## 4H-SiC, Fe_Si defect, 4H structure, defect on Si_h with net charge +2 and 2 unpaired electrons
PBEsol results
remark: from a small supercell, whose images affect the defect strongly
distance from Fe to C (the nearest C): 1.85 Å
distance from Fe to C (the 2nd to 4th nearest C): 1.86 Å